[r2SCAN meta-GGA] LaAgP4O12 [P21/c]: mean Bader atomic volume of silver = 20.0 Å^3, mean Bader atomic volume of lanthanum = 18.1 Å^3, mean Bader atomic volume of phosphorus = 2.8 Å^3, mean Bader atomic volume of oxygen = 15.7 Å^3